First-principles data

According to PBEsol, a substitutional Fe impurity at the Nb site in A15 niobium-germanium (1 in every 24 substituted) has a density of states within about 0.4 eV of the Fermi level of 1.001 states/eV per atom.